## YSc2Se3 in P-3m1
PBEsol results
bulk modulus: 89 GPa

## Ga<sub>3</sub>GeSbAs<sub>2</sub> in Imm2
r2SCAN results
energy of formation: -0.28 eV/atom

## SnGeTe<sub>2</sub> in Cc
strained cells' levels (r2SCAN, without spin-orbit coupling) results
holes' deformation potential: 3.2 eV

## Na2BiSbS4 in P21/m, (121) surface
r2SCAN results
surface energy: 0.29 J/m2

## NaPrP<sub>2</sub>S<sub>6</sub> in P2<sub>1</sub>/c
r2SCAN results
density: 3.04 g/cm³
energy above competing phases: -30 meV/atom

## Mg3N2 in Pbcn, (100) surface
r2SCAN results
surface energy: 1.32 J/m2

## Na12Li4In4GeTe12 in I23
HSE06 results
net moment: 0.00 μB/atom

## HgAsP in Pna21, temperature: 600, bands: hse06, carriers: holes, doping: 19
strained cells' stresses (r2SCAN) results
longitudinal modulus, as AMSET was given it: 83 GPa